Calculated properties

r2SCAN+rVV10 gives the (10-14) surface of AuBi<sub>3</sub> in #166 a surface energy σ of 0.49 J m-2.
r²SCAN predicts that the (301) surface of Cu<sub>8</sub>Al in #139 has a surface energy σ of 1.53 J m-2.
r²SCAN predicts that the (111) surface of Ti<sub>2</sub>BC in #63 has a surface energy σ of 2.22 J m-2.
r²SCAN predicts that the (100) surface of aluminate sodalite Cd<sub>4</sub>Al<sub>6</sub>O<sub>12</sub>Te has a surface energy σ of 1.64 J m-2.
r²SCAN gives the (100) surface of Ag<sub>4</sub>(SO<sub>4</sub>)Se in #198 a surface energy σ of 0.31 J m-2.
r2SCAN+rVV10 predicts that the (001) surface of LiTiO<sub>2</sub> in #141 has a surface energy σ of 1.21 J m-2.
r²SCAN gives the (210) surface of Mn<sub>2</sub>Co<sub>4</sub>NiSiB<sub>2</sub> in #127 a surface energy σ of 2.55 J m-2.
r²SCAN predicts that the (001) surface of SrGaTaO<sub>5</sub> in #15 has a surface energy σ of 1.29 J m-2.
r²SCAN gives the (110) surface of chalcopyrite CdSiAs<sub>2</sub> a surface energy σ of 0.62 J m-2.
r²SCAN predicts that the (110) surface of Bi3InTa4O16 in P2 (remark: perhaps lowered by a distortion) has a surface energy σ of 0.91 J m-2.
r²SCAN predicts that the (110) surface of Mn<sub>8</sub>Co in #139 has a surface energy σ of 1.76 J m-2.
r²SCAN gives the (103) surface of Hf<sub>2</sub>Ta<sub>2</sub>Rh in #139 a surface energy σ of 2.23 J m-2.